Calculated properties

According to optB88-vdW//r2SCAN+rVV10, the reaction O-H* + Ru(dmbd)(CO)3 → O-Ru(CO)3(dmbd·H)* (Ru(dmbd)(CO)3 = tricarbonyl(2,3-dimethylbutadiene)ruthenium) on m-HfO2(-111) with surface hydroxyls present as bridging OH (2.3 nm⁻²) and terminal OH (2.3 nm⁻²) (1.31 nm² surface unit cell) (remark: not checked against measurements) has an E(adsorbed products) − E(separated reactants), with the surface annealed of -0.56 eV.